DFT results

- reaction RuCl4* + Si* → RuCl3* + SiCl* on Ru/Si-terminated CsCl-type RuSi(110) precovered with 14.4 Si per nm², slab cell with a surface area of 0.97 nm²: optB88-vdW//rev-vdW-DF2 (remark: the same calculation in rev-vdW-DF2 missed its lab check on clean surfaces' barriers; the surface itself rearranges; the layer rearranges into a higher form than its reference, and a lower one may exist; an adsorbed state may be short-lived; only an estimate, as no saddle converged) reverse barrier height, E_b,rev, from products at infinite separation on the surface 4.74 eV
- surface reaction SiH₃Cl_ad → SiH₃_ad + Cl_ad on Si-terminated MoSi₂(112) (tetragonal phase) in the presence of 6.5 coadsorbed Br per nm², slab cell with a surface area of 1.24 nm²: rev-vdW-DF2 (remark: this method missed its lab check on clean surfaces' barriers; the surface itself rearranges; the layer rearranges into a higher form than its reference, and a lower one may exist; the layer has a lower arrangement that the search missed; the barrier may be too high, as the path starts above the reactants' lowest state) reverse barrier height, E_b,rev, from products at infinite separation on the surface 1.87 eV
- elementary step CH₃CH₂OH* → CH₃CHOH* + H* on CO-covered Mo(110) with 10.7 preadsorbed CO per nm², slab cell with a surface area of 1.12 nm²: optB88-vdW//rev-vdW-DF2 (remark: the same calculation in rev-vdW-DF2 missed its lab check on clean surfaces' barriers; includes a transfer of charge that depends on the cell, and is probably overstated) reverse barrier height, E_b,rev, from products at infinite separation on the surface 1.25 eV
- step HCl* → Cl* + H* on the Si-terminated PtSi(011) surface, axes b < a < c, with a Pt precoverage of 7.6 nm⁻², slab cell with a surface area of 1.58 nm²: RPBE//rev-vdW-DF2 (remark: the surface itself rearranges; the layer rearranges into a lower form than its reference; the layer has a lower arrangement that the search missed; the saddle has no imaginary mode on a rigid slab) reverse barrier height, E_b,rev, from products at infinite separation on the surface 1.67 eV